HSE06 on r²SCAN geometries run on a-InGaZnO4 (cooling rate 3 K/ps), O atom (bonded to 2 In and 1 Ga; 2.54 Å from the defect) at an O vacancy holding one H (charge +1; as H on metal; the missing O was bonded to 3 In and 1 Zn; nearest metals In at 2.1 Å, In at 2.1 Å, In at 2.5 Å, Zn at 2.7 Å and Ga at 3.1 Å) (remark: such values missed their lab check; a learned potential made the glass) finished: ¹⁷O NMR quadrupolar coupling parameter C_Q = 5.75 MHz
PBEsol on HSE06 geometries run on bixbyite indium sesquioxide, S substituting for O (SO), charge +1, spin 1/2, about C1 symmetry, nucleus: In with 5 O at 2.09 to 2.22 Å and 1 S at 2.81 Å, 2.81 Å from the atom with the most spin (remark: this charge is never the stable one) finished: ¹¹⁵In nuclear quadrupole coupling constant = -122 MHz, spin-up minus spin-down electron count in the atom's Voronoi cell = 0.020 electrons
r²SCAN molecular dynamics run on α-quartz SiO2(0001) with 9.7 F per nm², recoil ejection of O from the surface, outward normal impulse on the oxygen atom, bound to the surface via 2 silicon neighbors and recessed 1.87 Å from the highest atom, recoil energy 12.62 eV, one trajectory in a 1.44 nm² cell at 0 K finished: spin moment inside the atomic spheres of the oxygen at 69.94 fs = 1.58 μ_B, spin moment inside the atomic spheres of the oxygen at 90.94 fs = 1.57 μ_B, spin moment inside the atomic spheres of the oxygen at 114.94 fs = 1.57 μ_B
r²SCAN+rVV10//rev-vdW-DF2 run on elementary step cyclo[CH(CH2CH3)CH2CH2CH2CH2]* → cyclo[C(CH2CH3)CH2CH2CH2CH2]* + H* on the Ru(0001) surface (remark: not checked against measurements) finished: reaction energy E_rxn, non-interacting separate adsorbates = -0.06 eV
rev-vdW-DF2 run on OH adlayer on Si-terminated TiSi2 (C54) (111), lateral cell area: 1.36 nm² (remark: the surface itself rearranges; at best metastable in rev-vdW-DF2; lies above a mixture of thinner and denser layers in rev-vdW-DF2; may be far too high, as forms that rebuild the surface were set aside) finished: surface work function at 16.1 adsorbates/nm² = 3.52 eV, Bader net charge per adsorbed species (mean) at 16.1/nm² = -0.81 e
PBE0-D3(BJ) on r²SCAN+rVV10 geometries run on HfSiO4 in the amorphous state, one He atom, at one cell's limiting aperture, a ring window of 3 Hf, 4 Si and 7 O atoms, centered 1.92 Å from the closest atom of the undeformed glass, nearest contact He–O 2.16 Å (remark: not checked against measurements; a learned potential made the glass) finished: E_TS − E_gas for permeation (TS: highest point of the easiest path through the glass, gas: free-gas reference state) = 0.71 eV, diffusion energy barrier ΔE_diff (top of the easiest pathway through the glass, with the lowest-energy site as zero) = 0.77 eV
ωB97X-D3(BJ) run on gaseous MoOClI⁻, doublet, anion of: chloroiodooxomolybdenum finished: harmonic frequency 1 of 6 (lowest to highest) = 72 cm⁻¹, harmonic frequency 2 of 6 (lowest to highest) = 124 cm⁻¹, harmonic frequency 3 of 6 (lowest to highest) = 162 cm⁻¹, harmonic frequency 4 of 6 (lowest to highest) = 229 cm⁻¹, harmonic frequency 5 of 6 (lowest to highest) = 360 cm⁻¹, harmonic frequency 6 of 6 (lowest to highest) = 1067 cm⁻¹
harmonic transition-state theory on optB88-vdW//rev-vdW-DF2 run on elementary step CHCHCHCHCH* + O* → CHCHCCHCH* + OH* on Ni(111) (remark: the same calculation in rev-vdW-DF2 missed its lab check on barriers) finished: log10 of the forward rate constant in site⁻¹ s⁻¹ at 200 °C and unit coverages = 1.8, log10 of the forward rate constant in site⁻¹ s⁻¹ at 300 °C and unit coverages = 3.8, log10 of the forward rate constant in site⁻¹ s⁻¹ at 400 °C and unit coverages = 5.2, log10 of the site-normalized backward rate constant in s⁻¹ at unit coverages, 300 °C = 3.3
scalar-relativistic r²SCAN run on an isolated pair of neutral Rb and Xe atoms, lowest electronic state found finished: highest occupied molecular orbital (HOMO) energy at r = 3.5 Å = -2.31 eV, highest occupied molecular orbital (HOMO) energy at r = 3.75 Å = -2.34 eV, highest occupied molecular orbital (HOMO) energy at r = 4 Å = -2.38 eV
HSE06 on r²SCAN geometries run on a-InGaZnO (In:Ga:Zn = 10:1:1), O atom (bonded to 3 In and 1 Ga at 2.05 to 2.19 Å), pristine structure from quench run 3 (remark: such values missed their lab check; a learned potential made the glass) finished: ¹⁷O NMR quadrupolar coupling parameter C_Q = -1.20 MHz
r²SCAN+rVV10 run on sliding α-In2Se3 vdW bilayer (inner cation planes fourfold coordinated, initial stacking AcBbA BcCaB, final stacking AcBbA CaAbC), biaxial strain of +1%, stacking sequence read from the bottom up, capital letters denote anions (remark: not checked against measurements; a layer's own planes slip at some shifts, so it may keep its form only by symmetry) finished: shear domain wall energy (Frenkel-Kontorova model) = 0.690 eV/nm, tensile domain wall energy γ_DW from the Frenkel-Kontorova model = 1.238 eV/nm, width of a tensile domain wall in the Frenkel–Kontorova model = 6.43 nm
ωB97M-V//ωB97X-D3(BJ) run on the gas-phase dissociation c-C4F8⁺ → c-C4F7⁺ + F, parent molecule: octafluorocyclobutane (remark: not checked against measurements) finished: reaction energy for dissociation at 0 K = 3.68 eV
PBE0-D3(BJ)/SMD//B3LYP-D4 run on Si–H bond cleavage in SiH3-H by OH⁻ in aqueous solution, 3 added explicit waters, c(etchant) = 1 mol/L, along the associative path (remark: this method missed its lab check) finished: ΔG_RC relative to isolated reactants (T = 25 °C) = 27.3 kJ/mol, G(TS1) − G(separated reactants) for Si–O formation at 25 °C = 52.8 kJ/mol, G_rel of the 1st intermediate (adduct, T = 25 °C, referenced to separated reactants) = 38.0 kJ/mol, ΔG_TS2 relative to the free reactants (Si-H breaking, T = 25 °C) = 63.9 kJ/mol, Gibbs free energy change at 25 °C from the separated reactants to the second intermediate, with the bond broken and a new group bonded to the central atom = 42.2 kJ/mol, TS3 free energy referenced to the free reactants (H transfer, 25 °C) = 44.0 kJ/mol
B2GP-PLYP-D3(BJ)//ωB97X-D3(BJ) run on gas-phase bond fission of InCl2Br yielding InClBr + Cl (remark: not checked against measurements) finished: 0 K bond dissociation energy = 3.57 eV
hybrid DFT (HSE06) run on C interstitial in a stack of amorphous HfO2 between two TiN(001) electrodes with 5.2 more O per nm², electrode outer plane, interface 1, 8.6×10¹³/cm² (remark: one site in one model; includes another atom's leaving its site) finished: Bader charge on C = -0.50 e
harmonic transition-state theory on r²SCAN+rVV10//rev-vdW-DF2 run on the reaction PH2* → PH* + H* on Si-terminated MnP-type RhSi(011) (axes b < a < c) (remark: the same calculation in rev-vdW-DF2 missed its lab check on barriers) finished: log10 k_f(200 °C) in s⁻¹ = 8.4, log10 k_f(300 °C) in s⁻¹ = 9.3, log10 k_f(400 °C) in s⁻¹ = 9.9, log10 of the site-normalized backward rate constant in s⁻¹ at unit coverages, 300 °C = 7.7